DFT results

Crystal  Case  Theory  Remark  Result
bare Ru(0001)  reaction Ru(tmm)(CO)3 → Ru(tmm)(CO)3* (between the inhibitors; Ru(tmm)(CO)3 = tricarbonyl(trimethylenemethane)ruthenium) at a full inhibitor layer of trimethylamine (bound by NMe3 → C3H8N* + ½ H2; 3.2 per nm²), less one molecule per cell,, 1.57 nm² cell  r²SCAN+rVV10  not checked against measurements; the top may be a constrained point on the way into the layer  transition-state energy relative to the separated reactants -0.41 eV; activation energy from the adsorbed state 0.41 eV
TiN(111), with a full layer of O in the places of the next N, and H on one O in three, carrying the product of O-H* + RuO4 → O* and (RuO4·H)*  reaction RuO3(OH)* + H2 → RuHO3* + H2O, 0.93 nm² cell  rev-vdW-DF2//r²SCAN+rVV10  not checked against measurements; a higher saddle may lie on the way; the reference surface relaxed to a lower form  transition-state energy relative to the separated reactants 0.17 eV
native copper oxide modeled as Cu2O(100) with 5.6 bridging OH nm⁻²  reaction [C6H6N]* + Hf(NMe2)4 → NMe2* + [C6H6N]Hf(NMe2)3 (Hf(NMe2)4 = tetrakis(dimethylamido)hafnium) at a full inhibitor layer of aniline (bound by aniline + OH* → C6H6N* + H2O; 4.2 per nm²), 1.43 nm² cell  HSE06-D3(BJ)//r²SCAN+rVV10  not checked against measurements; a surface atom is drawn up, over an unknown barrier; an inhibitor lifts off the surface, over an unknown barrier; from a constrained structure, not a true saddle  transition-state energy relative to the separated reactants 3.68 eV; activation energy from the adsorbed state 4.43 eV
amorphous-phase Si2N2O  reaction Si-N + H2O → Si-OH + H-N of one molecule with one Si-N bond, at one 1.87 Å bond picked for a low product, with the attacked Si bonded to 1 O and 3 N, and the leaving N to 3 Si at angles of 89° and 153° to the bond  r²SCAN on r²SCAN+rVV10 geometries  barely checked against measurements; a learned potential made the glass; probably about 0.2 eV too low, to judge by coupled cluster on molecules; the highest of 2 saddles; a higher saddle may lie on the way  transition-state energy relative to the gas-phase molecule and pristine glass 0.89 eV; activation energy relative to the molecule's lowest-energy state next to the bond 1.14 eV
amorphous-phase Al2O3  reaction Al-O + CH3OH → Al-OCH3 + H-O of one molecule with one Al-O bond, lowest found in a search over such bonds  PBE0-D3(BJ) on r²SCAN+rVV10 geometries  barely checked against measurements; a learned potential made the glass; probably about 0.2 eV too low, to judge by coupled cluster on molecules; the search is unsure in glasses with a metal; the molecule may have easier ways to react; the attacked bond doesn't fully break; a higher saddle may lie on the way  transition-state energy relative to the gas-phase molecule and pristine glass 1.03 eV
(101) face of α-cristobalite (SiO2) bearing 4.9 OCH3 groups per square nanometer  reaction OMe* + SiMe3(NMe2) → NMe2* + SiMe3(OMe) (SiMe3(NMe2) = (dimethylamino)trimethylsilane), 1.63 nm² cell  r²SCAN+rVV10  this method missed its lab check on barriers  transition-state energy relative to the separated reactants 1.23 eV
bare W(110)  reaction HfI4 → HfI4* (between the inhibitors) at a full inhibitor layer of bis(dimethylamino)dimethylsilane (bound by SiMe2(NMe2)2 → SiC4H12N* + C2H6N*; 1.3 per nm²), 1.48 nm² cell  optB88-vdW//r²SCAN+rVV10  not checked against measurements; the inhibitors move aside, over an unknown barrier; the top may be a constrained point on the way into the layer  transition-state energy relative to the separated reactants 0.80 eV; activation energy from the adsorbed state 1.49 eV
bare (110) face of molybdenum  reaction [C5H4N]* + Hf(NMe2)4 → NMe2* + [C5H4N]Hf(NMe2)3* (Hf(NMe2)4 = tetrakis(dimethylamido)hafnium) at a full inhibitor layer of pyridine (bound by pyridine → C5H4N* + ½ H2; 4.6 per nm²), 1.54 nm² cell  r²SCAN+rVV10  not checked against measurements; a structure isn't fully relaxed; from a constrained structure, not a true saddle  transition-state energy relative to the separated reactants 2.84 eV; activation energy from the adsorbed state 3.54 eV
amorphous Si3N4 surface with 4.3 NH2 nm⁻² and 4.3 NH nm⁻²  reaction [C2H3O2]* + Ru(EtCp)2 → EtCp* + [C2H3O2]Ru(EtCp) (Ru(EtCp)2 = bis(ethylcyclopentadienyl)ruthenium) at a full inhibitor layer of acetic acid (bound by AcOH + NH2* → C2H3O2* + NH3; 4.3 per nm²), 1.16 nm² cell  rev-vdW-DF2//r²SCAN+rVV10  not checked against measurements; from a constrained structure, not a true saddle; its edge-sharing tetrahedra may be unusually reactive; one patch of a glass that a learned potential made; the slab has a lower form  transition-state energy relative to the separated reactants 5.24 eV; activation energy from the adsorbed state 5.92 eV
a-HfO2 with a surface OH coverage of 6.7 per nm²  reaction [C2H3O2]* + Hf(MeCp)2Me2 → Me* + [C2H3O2]Hf(MeCp)2Me* (Hf(MeCp)2Me2 = dimethylbis(methylcyclopentadienyl)hafnium) at a full inhibitor layer of acetic acid (bound by AcOH + OH* → C2H3O2* + H2O; 6.7 per nm²), less one molecule per cell,, 1.19 nm² cell  optB88-vdW//r²SCAN+rVV10  not checked against measurements; one patch of a glass that a learned potential made  transition-state energy relative to the separated reactants 0.59 eV; activation energy from the adsorbed state 1.64 eV; ΔE_rxn (separated reactants → adsorbed products) 0.27 eV
bare (111) face of copper  reaction [C4H10O3P]* + Ru(dmbd)(CO)3 → [C4H10O3P]Ru(dmbd)(CO)2* + CO (Ru(dmbd)(CO)3 = tricarbonyl(2,3-dimethylbutadiene)ruthenium) at a full inhibitor layer of butylphosphonic acid (bound by BuPO3H2 → PC4H10O3* + ½ H2; 5.4 per nm²), less one molecule per cell,, 1.48 nm² cell  optB88-vdW//r²SCAN+rVV10  not checked against measurements; from a constrained structure, not a true saddle; the reference layer relaxed to a lower form  transition-state energy relative to the separated reactants 2.62 eV; activation energy from the adsorbed state 3.26 eV
a-SiBCN containing 8 at.% H (Si28B24N54C8H10 cell)  reaction Si-N + HF → Si-F + H-N of one molecule with one Si-N bond, at one 1.86 Å bond picked for a low transition state, with the attacked Si bonded to 3 N and 1 C, and the leaving N to 3 Si at angles of 107° and 119° to the bond  PBE0-D3(BJ) on r²SCAN+rVV10 geometries  barely checked against measurements; the glass is a bond-switching model; this glass's gap and easiest reactions may be those of defects; probably about 0.2 eV too low, to judge by coupled cluster on molecules; the attacked bond doesn't fully break  transition-state energy relative to the gas-phase molecule and pristine glass -0.61 eV; activation energy relative to the molecule's lowest-energy state next to the bond 0.21 eV
hydroxylated monoclinic ZrO2(-111) facet bearing 4.5 bridging OH groups per square nanometer  reaction [C2H3O2]* + Hf(NMe2)4 → NMe2* + [C2H3O2]Hf(NMe2)3* (Hf(NMe2)4 = tetrakis(dimethylamido)hafnium) at a full inhibitor layer of acetic acid (bound by AcOH + OH* → C2H3O2* + H2O; 4.5 per nm²), less one molecule per cell,, 1.33 nm² cell  optB88-vdW//r²SCAN+rVV10  not checked against measurements; an unconfirmed saddle  transition-state energy relative to the separated reactants 0.01 eV; activation energy from the adsorbed state 1.25 eV